tetragonal As2BaMo2 (I4/mmm); r2SCAN; magnetic moment per atom 0.00 μ_B/atom
Be2GeSe4 (I-4); r²SCAN+rVV10; magnetic moment per atom 0.00 μ_B/atom
orthorhombic B4Ir5La2 (Fmmm); r2SCAN; magnetic moment per atom 0.00 μ_B/atom
trigonal FrO3Sb (P-31c); HSE06+D3; magnetic moment per atom 0.00 μ_B/atom
cubic KN3 (Pa-3); r²SCAN+rVV10; magnetic moment per atom 0.00 μ_B/atom
orthorhombic IrThYb (Cmcm); r²SCAN+rVV10; magnetic moment per atom 0.00 μ_B/atom
monoclinic KNaO3Si (P21); r2SCAN; magnetic moment per atom 0.00 μ_B/atom
Cd3O2Cl2 (P21/c); r²SCAN+rVV10; magnetic moment per atom 0.00 μ_B/atom